Calculated properties

DFT (r2SCAN) gives migration of the phosphorus interstitial in trigonal Ni2Al3 [P-3m1] (at rest P takes a site of Al and pushes that atom out, at the highest saddle for diffusion in three dimensions, P next to 4 Ni and 5 Al, host Al/Ni displaced off the lattice sites) a minimum P-Ni distance of 2.28 Å, a minimum P-Al distance of 2.49 Å, an off-centre distance of phosphorus from the closest ideal aluminum site (vacated) of 0.21 Å and a separation between the phosphorus atom and the closest vacant nickel lattice site of 2.3 Å.